Calculated properties

Calculations on Mg₇Ga intermetallic (P6̄m2, hexagonal) with r²SCAN yield a volume of 21 Å³ per atom. With r²SCAN, we obtain for Heusler Co2FeSn (Fm-3m) a volume of 13 Å³ per atom. Calculations on Ti2VO4 (Fdd2) with HSE06 yield a volume of 10 Å³ per atom. Calculations on copper nickel selenide (CuNiSe₂) (P1̄, triclinic) with r²SCAN yield a volume of 18 Å³ per atom.